r2SCAN meta-GGA gives a (10-11)-oriented AgAl surface (R-3m, no. 166) (5.1 Å film) a workfunction of 4.30 eV.